{"formula": "AlCo7", "sg": "Fm-3m", "case": "point defect Ga_Co (next to 12 Co), 1 in 28", "xc": "r2SCAN", "substitution energy [eV]": -0.36}
{"formula": "K2ThAu2Te4", "sg": "C2/m", "case": "(010) surface, 9.1 Å film", "xc": "HSE06", "VBM depth below vacuum [eV]": 4.71}
{"formula": "Ni5PdSe8", "sg": "I-4m2", "case": "point defect Se_Ni[0] (4-fold site), 28-atom cell, from the pure elements", "xc": "MACE-MPA-0 (machine-learned potential)", "E_f [eV]": 1.73}
{"formula": "YLaS2", "sg": "R-3m", "xc": "r2SCAN+SOC", "electronic density of states near the Fermi level (within about 0.2 eV) [states/eV per atom]": 0.494, "Fermi velocity averaged over the Fermi surface [10⁵ m/s]": 6.439}
{"formula": "ZnRhIrSi", "sg": "F-43m", "case": "point defect Si_Ir[0], 64-atom cell, from the pure elements", "xc": "LDA", "remark": "doubtful: it includes the strain energy of another functional's geometry", "E_f [eV]": 2.38}
{"formula": "Al5Co2Hf", "sg": "I4/mmm", "case": "point defect Pt_Co, 1 in 8", "xc": "HSE06", "substitution energy [eV]": -1.39}
{"formula": "Ni5AuSe8", "sg": "I-4m2", "xc": "r2SCAN", "lattice parameter a [Å]": 7.159, "c [Å]": 10.13}
{"formula": "L12 Co3Ti", "case": "point defect Zr_Ti, 1 in 8", "xc": "r2SCAN", "remark": "doubtful", "electronic density of states near the Fermi level (within about 0.4 eV) [states/eV per atom]": 0.754, "spin polarization near the Fermi level [%]": -86.49, "net spin magnetic moment per cell [μB]": 23.05, "largest atomic spin magnetic moment [μB]": 1.367}
{"formula": "MnLaGe", "sg": "P4/nmm", "case": "point defect Sn_Ge, 1 in 8", "xc": "r2SCAN", "lattice parameter a [Å]": 4.397, "c [Å]": 7.297, "doped-site bond distance d_avg, averaged over the 4 nearest neighbours [Å]": 2.796, "atomic volume change ΔΩ/Ω0 [%]": 1.951}
{"formula": "wurtzite ZnO", "sg": "P63mc", "case": "point defect P_Zn, 1 in 24", "xc": "r2SCAN", "substitution energy [eV]": 2.68}
{"formula": "FeCo6P4", "sg": "P-6m2", "case": "neutral P vacancy (6-fold site), 33-atom cell", "xc": "PBEsol", "remark": "not the ground state", "electronic density of states near the Fermi level (within about 0.4 eV) [states/eV per atom]": 0.793, "spin polarization near the Fermi level [%]": -33.95, "net spin magnetic moment per cell [μB]": 11.37, "largest atomic spin magnetic moment [μB]": 2.804}
{"formula": "Ge2Si13C", "sg": "Cm", "case": "neutral Si vacancy (site 2 of 13), 32-atom cell, from the pure elements", "xc": "HSE06", "remark": "doubtful: it includes the strain energy of another functional's geometry", "E_f [eV]": 2.68}
{"formula": "HfZr3NbN5", "sg": "I4mm", "case": "neutral C interstitial, 50-atom cell", "xc": "HSE06", "remark": "doubtful: the cells may differ in a second way, such as a distortion that only some of them made, so their differences needn't come from the stated change", "electronic density of states near the Fermi level (within about 0.4 eV) [states/eV per atom]": 0.223}
{"formula": "CuMg2", "sg": "Fddd", "case": "(0 1 0) slab, 8.9 Å film", "xc": "BEEF-vdW", "remark": "doubtful: it includes the strain energy of another functional's geometry", "surface energy σ [J m-2]": 1.01}
{"formula": "Al5PAsSb3", "sg": "Imm2", "case": "(010) surface, 8.4 Å film", "xc": "sX-LDA", "computed minimum vertical band gap [eV]": 1.172}
{"formula": "Sc6ReO12", "sg": "R-3", "xc": "r2SCAN", "net magnetic moment μ [μB per atom]": 0.05}
{"formula": "In3Ir2TiZr2", "sg": "Amm2", "xc": "LDA", "remark": "doubtful: it includes the strain energy of another functional's geometry", "ΔHf [eV per atom]": -0.60}
{"formula": "OsTl2NiO6", "sg": "Fm-3m", "xc": "PBEsol+DMFT", "remark": "not the ground state", "largest lasting magnetic moment of any d shell in the paramagnetic regime [μB]": 1.864, "largest instantaneous d-electron local moment [μB]": 1.911}
{"formula": "beta-Si3N4", "case": "point defect Pd_Si, 1 in 18", "xc": "r2SCAN", "substitution energy [eV]": 8.96}
{"formula": "Cu3Ag7", "sg": "P4/mmm", "case": "(1 0 1) slab, 8.5 Å film", "xc": "HISS", "computed bandgap [eV]": 0.00}
{"formula": "fct PtCo", "case": "point defect Ir_Pt, 25% Ir", "xc": "PBEsol", "electronic density of states near the Fermi level (within about 0.4 eV) [states/eV per atom]": 1.290, "spin polarization near the Fermi level [%]": -29.46, "net spin magnetic moment per cell [μB]": 8.621, "largest atomic spin magnetic moment [μB]": 1.765}
{"formula": "TiNbFe4", "sg": "F-43m", "case": "Co substituting for Fe, 1 in 16", "xc": "r2SCAN", "remark": "doubtful", "lattice parameter a [Å]": 6.849, "doped-site bond distance d_avg, averaged over the 6 nearest neighbours [Å]": 2.410, "atomic volume change ΔΩ/Ω0 [%]": -0.304}
{"formula": "CaO4", "sg": "P2/m", "xc": "PBEsol", "shortest interatomic distance d_min [Å]": 1.246}
{"formula": "Pd8Mg", "sg": "I4/mmm", "case": "(1 0 0) slab, 4.1 Å film", "xc": "r2SCAN", "computed bandgap [eV]": 0.00}